## amorphous InGaZnO4, O atom (bonded to 2 In and 2 Ga; to 1 In and 2 Ga without the defect; 3.78 Å from the defect) at an O vacancy (charge +2; the missing O was bonded to 1 In, 1 Ga and 1 Zn; nearest metals In at 2.2 Å, Ga at 2.4 Å, Zn at 2.7 Å, Zn at 2.8 Å and In at 3.2 Å)
r²SCAN results
remark: not checked against measurements; a learned potential made the glass; without the cell's charged background, about 0.2 eV higher per unit of positive charge; with the core hole its sign may differ
initial-state O 1s binding-energy shift (relative to its element's mean in the defect-free film): 0.15 eV
initial-state O 1s binding-energy shift (relative to the same atom without the defect): 0.50 eV